DFT results

We ran HSE06 on an oxygen–sulfur defect pair (Oᵢ–S_Ge) in diamond-cubic Ge (Fd3̄m, #227) (at the measured lattice, charge +1, spin 1/2, about C1 symmetry, nucleus: Ge with 4 Ge at 2.44 to 2.45 Å, 6.08 Å from the atom with the most spin) (remark: the isotropic part lacks core polarization) and found that its ⁷³Ge hyperfine principal value A_1 (ordered by increasing magnitude) is -16.5 MHz, its principal HFCC A(⁷³Ge), intermediate in magnitude is -16.8 MHz and its principal ⁷³Ge HFCC of greatest magnitude is -19.8 MHz.